Rb(HF)(H2PO4) in Pna21 / DFT (r2SCAN) / phonon cutoff frequency: 2930 1/cm / maximum ωLO(Γ): 2883 1/cm / phonon band center: 744 1/cm / Debye temperature from the mean phonon frequency: 1427 K / width of the widest forbidden frequency range between phonon bands: 992 1/cm / E_ZPE: 138.4 meV per atom
ZnS in P3m1, at 300 K / DFT (r2SCAN) / size of cubic forces relative to harmonic forces in per cent for classical thermal motion: 21 / 4ph percentage of the scattering rate of heat-carrying modes: 18 / tunnelling contribution as a percentage of thermal conductivity: 2
Ca₃Ga₂P₄ in #15, holes / r2SCAN + spin-orbit coupling / thermoelectric power (TEP) at 300 K with doping of 1e+18 per cubic centimetre: 372 μV/K / thermoelectric power (TEP) at 300 K with doping of 1e+19 per cubic centimetre: 186 μV/K / thermoelectric power (TEP) at 300 K with doping of 1e+20 per cubic centimetre: 61 μV/K
Ca₄ZrTi₃Si₄O₂₀ in #2 / DFT (r2SCAN) / wavenumber of the highest-lying longitudinal polar phonon: 1020 1/cm
Cu₂NiO₃ in #59, at T = 600 K / r2SCAN+U / lattice contribution to the thermal conductivity along a within one grain of size 100 nm: 8.0 W/m-K / single-grain lattice thermal conductivity κl (b axis, 100 nm grain): 4.7 W/m-K / grain-interior phonon thermal conductivity parallel to c at 100 nm grain size: 3.5 W/m-K
chalcopyrite AGS in #122 / DFT (r2SCAN) / largest component of the Pockels tensor: 3.41 pm/V / (n³r)_max: 53.2 pm/V / highest n³r normalized by the relative permittivity in the field direction: 5.89 pm/V
SbAsTe₃ in #12, holes / HSE06 + spin-orbit coupling / thermoelectric power (TEP) at 300 K with doping of 1e+18 per cubic centimetre: 361 μV/K / thermoelectric power (TEP) at 300 K with doping of 1e+19 per cubic centimetre: 190 μV/K / thermoelectric power (TEP) at 300 K with doping of 1e+20 per cubic centimetre: 79 μV/K / thermoelectric power (TEP) at 300 K with doping of 1e+21 per cubic centimetre: 57 μV/K
Ba₂SrMoO₆ in #12, electrons / HSE06 + spin-orbit coupling / thermoelectric power (TEP) at 900 K with doping of 1e+18 per cubic centimetre: -727 μV/K / thermoelectric power (TEP) at 900 K with doping of 1e+19 per cubic centimetre: -529 μV/K / thermoelectric power (TEP) at 900 K with doping of 1e+20 per cubic centimetre: -333 μV/K / thermoelectric power (TEP) at 900 K with doping of 1e+21 per cubic centimetre: -149 μV/K
K₃WO(SH)S₃ in #31 / r2SCAN and r2SCAN+rVV10 / largest component of the Pockels tensor: 1.75 pm/V / (n³r)_max: 11.4 pm/V / highest n³r normalized by the relative permittivity in the field direction: 1.97 pm/V
ordered WSe₀.₅S₁.₅ in #187 / r2SCAN+rVV10 / average linear thermal expansion coefficient at 300 K: 7.1 10⁻⁶/K / average linear CTE (300–1000 K): 7.6 10⁻⁶/K / coefficient of thermal expansion at 300 K in the full quasiharmonic approximation: 7.4 10⁻⁶/K / mode-averaged Grüneisen parameter ⟨γ⟩ at T = 300 K: 0.44 / thermal pressure coefficient γV at 300 K: 0.83 MPa/K / volumetric expansion from zero-point vibrations relative to the static lattice: 0.34 % of volume
Rb₂UO₂Cl₄·2H₂O in #2 / DFT (r2SCAN) / rubidium phonon band centre: 70 1/cm / uranium phonon band centre: 128 1/cm / oxygen phonon band centre: 368 1/cm / hydrogen phonon band centre: 1628 1/cm / chlorine phonon band centre: 138 1/cm
Hf₂ZrNi₄Bi₂Sb₂ in #121, holes / r2SCAN + spin-orbit coupling (remark: The undoped crystal's own electrons and holes change the coefficient by 10 μV/K or more up to 10¹⁸ per cm³ at 600 K and up to 10¹⁹ at 900 K, and the second set's often at heavier doping and lower temperature too. Those values, of which some even have their sign reversed, hang on the gap, and on giving electrons and holes the same relaxation time. HSE06 gives these bands a gap of 0.61 eV) / thermoelectric power (TEP) at 900 K with doping of 1e+18 per cubic centimetre: -18 μV/K / thermoelectric power (TEP) at 900 K with doping of 1e+19 per cubic centimetre: 230 μV/K / thermoelectric power (TEP) at 900 K with doping of 1e+20 per cubic centimetre: 282 μV/K / thermoelectric power (TEP) at 900 K with doping of 1e+21 per cubic centimetre: 128 μV/K
neodymium oxyhydride (NdHO) in #129 / DFT (r2SCAN) / rms vibrational amplitude of neodymium along a single axis at T = 0 K: 0.032 Å / rms vibrational amplitude of oxygen along a single axis at T = 0 K: 0.056 Å / rms vibrational amplitude of hydrogen along a single axis at T = 0 K: 0.138 Å
SrYAgSe₂S in #63 / DFT (r2SCAN) / silver phonon band centre: 92 1/cm / strontium phonon band centre: 93 1/cm / yttrium phonon band centre: 134 1/cm / selenium phonon band centre: 130 1/cm / sulfur phonon band centre: 228 1/cm
ZrRhCu2 in I4/mmm / DFT (r2SCAN) / plasma energy ħω_p: 4.7 eV / vF,rms: 0.61 ×10⁶ m/s / Fermi-level density of states g(EF) summed over spin: 0.34 per eV per atom / EPC constant λ: 0.25 / transport EPC parameter: 0.25 / energy below which phonons contribute 50% of the transport coupling constant λtr: 17 meV
Sr₂NbWN₅ in #36 / DFT (r2SCAN) / phonon cutoff frequency: 958 1/cm / maximum ωLO(Γ): 951 1/cm / phonon band center: 355 1/cm / Debye temperature from the mean phonon frequency: 680 K / width of the widest forbidden frequency range between phonon bands: 57 1/cm / E_ZPE: 66.0 meV per atom